First-principles data

Within r2SCAN+rVV10, a surface O atom (bonded to 2 Hf, and to C of the adsorbate; 0.1 Å above the adsorbate-free surface's top heavy atom) beside intact adsorbed CoCp(CO)2 on clean monoclinic HfO2(-111) slab (surface concentration Γ = 0.76 nm⁻²) is found to have a smallest bonded O–Hf distance of 2.12 Å, a length of the longest oxygen–hafnium bond of 2.34 Å and a distance from surface O to the bonded C atom of the adsorbate of 1.34 Å.